DFT results

Calculations on the aqueous cleavage of the Si-O bond of SiH2(GeH3)-OH (a cluster model of SiGe) by H3PO4 (3 further explicit waters, etchant at 1 mol/L, direct path with no adduct) with B3LYP-D4/C-PCM (remark: this method missed its lab check) yield a Gibbs free energy increase at 25 °C between the two points that define the ωB97M-V barrier of 64.9 kJ/mol.